Within r2SCAN+rVV10, one Ar atom in glassy As2Se3 (at the bottleneck in one periodic cell, closest contact 2.95 Å between Ar of the gas and As of the glass, opening centred 2.2 Å from the nearest atom of the undisturbed structure) (remark: not checked against measurements; a learned potential made the glass; the top is approximate, as no saddle converged) is found to have a zero-point energy correction to the permeation barrier of 0.02 eV.

Within RPBE+D4, Re at the Mo(110)/bilayer graphene coincidence interface (1 solute atom/1.12 nm², supercell matching 16:22 surface cells, rotation θ = 6.2°, ε(graphene) = -0.1%, -2.6%) (remark: not checked against measurements; an idealized interface, with no sites tried inside the graphene; its dispersion energy is unsure; its electronic state is unsure) is found to have a minimum segregation energy over all sites, relative to a substitutional site in bulk Mo (negative if bound) of -0.01 eV.

Within GGA-PBEsol, polar o-HfO2 co-doped on the cation sublattice with Sc (6.25%) and P (6.25%) (zero stress, one Hf28Sc2P2O64 special quasirandom structure (SQS)) (remark: not checked against measurements) is found to have an ε_∞ (mean) of 5.00.

Within r2SCAN+rVV10//rev-vdW-DF2, the reaction Pt(CH3)2(CO)2(g) + 1/3 H2(g) → Pt(s) + 1/3 C2H4(g) + 2 CO(g) + 4/3 CH4(g) (remark: this method missed its lab check, putting depositions too far uphill) is found to have an E_elec(products) − E_elec(reactants) of 0.01 eV, a Gibbs free energy of reaction at 200 °C and 1 bar partial pressure of each gas of -1.45 eV, a Gibbs free energy of reaction at 300 °C and 1 bar partial pressure of each gas of -1.74 eV and a Gibbs free energy of reaction at 400 °C and 1 bar partial pressure of each gas of -2.01 eV.

Within DD-r2SCAN, vanadium replacing tin in rutile stannic oxide (N↑ − N↓ equivalent to 0 μB at q = +1 and 1 μB at q = 0) (remark: such barriers missed their lab check, and real ones can be far lower) is found to have a classical electron capture barrier at charge +1 from the configuration coordinate diagram of 0.34 eV, a Marcus barrier for electron capture in charge state +1 of 0.54 eV, a classical hole-capture energy barrier from the crossing of the configuration-coordinate curves, initial charge 0 of 0.10 eV and a non-radiative hole-capture barrier by Marcus theory, starting from charge state 0 of 0.02 eV.

Within RPBE//rev-vdW-DF2, SiH2I2(ads) → SiHI2(ads) + H(ads) on Me-amd-precovered (3.2 nm⁻²) Co/Si-terminated CoSi(100) (1.56 nm² cell, Me-amd: N,N'-dimethylacetamidinate) (remark: the layer has a lower arrangement that the search missed; the barrier may be too low, as DFT didn't follow the whole path; any barrier to entering the layer is left out) is found to have an apparent activation barrier, referenced to the gas-phase reactant of 2.45 eV.

The reaction O-H* + SbI3 → O-SbI2* + HI (first ligand exchange) on hydroxylated (101) surface of α-cristobalite SiO2, 4.9 OH nm⁻², all single silanols (1.63 nm² surface cell) was studied in r2SCAN+rVV10 (remark: this method missed its lab check on barriers; a higher saddle may lie on the way), where its activation energy with respect to the adsorbed reactant equals 0.93 eV, its energy of the transition state above the separated reactants equals 0.16 eV, its E_b,rev referenced to the adsorbed products equals 0.13 eV and its E_a,overall incl. desorption (largest energy increase from any state to a later one) equals 1.22 eV.

A Ga atom (bonded to 4 O; 3.36 Å from the defect) at interstitial H (charge -1; as H on metal; nearest metals Zn at 1.7 Å, Ga at 1.7 Å, Ga at 3.2 Å, Ga at 3.3 Å and Ga at 3.4 Å) in amorphous Ga-Zn oxide (Ga:Zn = 2:1) was studied in r²SCAN (remark: not checked against measurements; a learned potential made the glass; usually not the lowest form at this charge; includes a lasting rearrangement of the glass; without the cell's charged background, about 0.2 eV higher per unit of positive charge; with the core hole its sign may differ), where its Ga 1s BE shift (initial state only) vs. mean Ga BE of the defect-free film equals 0.02 eV and its initial-state Ga 1s core-level shift (CLS) from the same atom's binding energy in the pristine structure equals 0.00 eV.

Within r2SCAN+rVV10, the ligand transfer F* + HBr → Br* + HF, which hands Br to a top In atom (originally bonded to 3 O and 3 F) on F-terminated bixbyite In2O3(111) (3.4 F nm⁻²) (1.78 nm² surface cell) (remark: this method missed its lab check on barriers; a barrierless path may exist; the reagent may bind far more strongly at the surface's O) is found to have a reaction barrier with respect to the adsorbed reactant of 0.40 eV.

Within r2SCAN with HSE06 band edges, rhenium replacing aluminum in ordered In0.5Al0.5P (P-4m2, No. 115) (under the most favourable growth conditions for the dopant, Δμ_Re = -0.13 eV and Δμ_Al = -0.83 eV relative to the elemental phases) (remark: not checked against measurements) is found to have a defect formation energy at mid-gap of 2.48 eV.

Within HSE06 at r2SCAN's lattice, the boron-tin pair (B_{Ga}–Sn_{Ga}) in wurtzite gallium(III) nitride (P6_3mc, No. 186) (q = +1, point group C1) is found to have a ⟨d(B–N)⟩ over 3 N neighbors of the defect B of 1.651 Å.

Within r²SCAN, an extra Co atom in silicon-rich hydrogenated amorphous silicon nitride (SiN:H) with 13% H (charge +1, mean over cells) (remark: the glass is a bond-switching model) is found to have a total magnetization at the diffusion saddle point of 1 μB, a d_min(Co–X), X = any atom, migration saddle point of 1.79 Å and a strain energy of the glass at the transition state of migration of 1.80 eV.

Within harmonic transition-state theory on RPBE//rev-vdW-DF2, the Ir(acac)3* → Ir(CH3C(O)CC(CH3)O)(acac)2* + H* step on iridium (111) bearing 3.7 adsorbed CH3 per nm² (1.61 nm² cell, acac: acetylacetonate) (remark: any barrier to entering the layer is left out; may be too fast, as any rise to the separated fragments isn't counted) is found to have a log10 of the probability of reaction per impinging gas molecule at 300 °C, provided the layer does not block it of -41.8.

Within LAK on r2SCAN geometries, an O atom (bonded to 1 In and 2 Ga at 1.86 to 2.18 Å) in amorphous In-Ga-Zn oxide (In:Ga:Zn = 5:1:3) (defect-free, quenched sample 6) (remark: such values missed their lab check; a learned potential made the glass; the sign means little, as η is near 1) is found to have a nuclear quadrupole coupling constant C_Q of ¹⁷O of -4.53 MHz.

An O atom (bonded to 1 Ga and 2 Zn; 3.76 Å from the defect) at interstitial H (charge +1; as a hydroxyl; nearest metals Ga at 2.4 Å, Zn at 2.7 Å, Ga at 2.8 Å, Zn at 2.8 Å and Ga at 3.4 Å) in amorphous Ga-Zn oxide (Ga:Zn = 1:1) was studied in r²SCAN (remark: not checked against measurements; a learned potential made the glass; without the cell's charged background, about 0.2 eV higher per unit of positive charge; with the core hole its sign may differ), where its O 1s BE shift (initial state only) vs. mean O BE of the defect-free film equals 0.04 eV and its initial-state O 1s core-level shift (CLS) from the same atom's binding energy in the pristine structure equals 0.10 eV.

A gallium-on-phosphorus antisite in zinc-blende gallium(III) phosphide (charge 0, spin 1, about C3v symmetry, nucleus: Ga with 1 Ga at 2.35 Å and 3 P at 2.36 to 2.37 Å, 2.35 Å from the atom with the most spin) was studied in r2SCAN on HSE06 geometries (remark: the ground state is unsure), where its site spin magnetisation (Voronoi-cell integration) equals 0.001 electrons.